DFT results

| Crystal | System | Method | Remark | ⁶⁹Ga isotropic HFC constant [MHz] | Smallest-magnitude principal component of the ⁶⁹Ga HFC tensor [MHz] | Principal ⁶⁹Ga HFCC (middle in magnitude) [MHz] | ⁶⁹Ga hyperfine coupling A_zz (largest-magnitude principal value) [MHz] |
|---|---|---|---|---|---|---|---|
| amorphous GaZnO_x (Ga/Zn = 1/1) | Ga atom (neighbours O at 1.80, 1.84, 1.87 and 1.91 Å; nearest metal Zn at 3.09 Å; 4.81 Å from the defect) at an O vacancy holding one H (charge 0; as H on metal; the missing O was bonded to 3 Ga; nearest metals Ga at 1.6 Å, Ga at 2.0 Å, Ga at 2.1 Å, Zn at 3.2 Å and Zn at 3.3 Å) | HSE06 on r2SCAN geometries | not checked against measurements; a learned potential made the glass; it may ionize in a larger cell; this method's Ga and In couplings were 30 to 70% too small in two measured radicals; the isotropic part lacks core polarization; this form is never the stable one in HSE06 | 31.4 | 29.5 | 29.9 | 34.9 |